{"formula": "zinc-blende Si₀.₅Ge₀.₅", "xc": "PET-MAD-S 1.6 (machine-learned potential)", "elastic Debye temperature θ_D [K]": 414.7}